DFT results

compound, space group, system, method, density of states within about 0.2 eV of the Fermi level [states/eV per atom]
CaMgAuIn, Cmc21, -, r²SCAN, 0.400
tetragonal ZrNi₅Al₄(110) surface, P4/mmm, 6.1 Å thin film, N12, 0.661